[PBEsol ΔSCF on r²SCAN+rVV10 geometries] bare Cu(111) surface, surface Cu atom (bonded to 9 Cu, and to O of the adsorbate; 0.1 Å above the adsorbate-free surface's top heavy atom; one of 2 alike) beside intact adsorbed SiMe2(OMe)2, coverage 1.14 × 10¹⁴ cm⁻² (remark: its lab check passed, but had no case like this): Cu 2p3/2 core-level binding energy (CLBE, Fermi-level reference, aligned to one measured peak) = 932.45 eV, Cu 2p3/2 chemical shift referenced to the substrate's own Cu 2p3/2 line = -0.36 eV